DFT (PBEsol) predicts that monoclinic Ti2Sc2O7 [C2/m] ([100] axis strained uniaxially by +0.75%) has a calculated smallest direct gap of 3.851 eV.

GW (G0W0 from LDA) gives GaAs a calculated smallest direct gap of 0.978 eV. In experiments on it, the band gap is 1.4 eV (zincblende).

DFT (PBEsol) gives a 2D form of CdSeMoO6 (isotropic in-plane strain of -3%) a calculated smallest direct gap of 3.430 eV.

GW (G0W0 from LDA) gives trigonal Ga2InP3 [P3m1] (under biaxial strain of -3.6% in the (11-20) plane) a calculated smallest direct gap of 1.463 eV.

GW (G0W0 from PBE) gives cubic perovskite MgKF3 (under biaxial strain of +1% in the (110) plane) a calculated smallest direct gap of 11.25 eV.

PBE0@PBE gives orthorhombic AlB3N4 [Pmm2] (P = 2 GPa) a calculated smallest direct gap of 5.405 eV.

HSE06@PBE gives monoclinic Al2GaAsSb2 [Cm] a calculated smallest direct gap of 1.594 eV.

PBEsol+D4 predicts that tetragonal SrC2 ([110] axis strained uniaxially by -1.5%) has a calculated smallest direct gap of 2.148 eV.